First-principles data

compound	case	theory	O Bader charge (ground state) [e]	Bader charge of O with the core hole (hole charge included) [e]	adsorbate Bader electron gain in the core-hole state (overstates charge transfer)
hydroxyl-terminated monoclinic HfO2 (-111) (terminal OH: 2.3 nm⁻², bridging OH: 2.3 nm⁻², H2O: 2.3 nm⁻²)	O atom (bonded to H and C, and to Hf of the surface; donating an H bond to O) of intact adsorbed iPrOH, coverage 0.76 per nm²	r2SCAN on r2SCAN+rVV10 geometries	-1.26	-0.79	0.17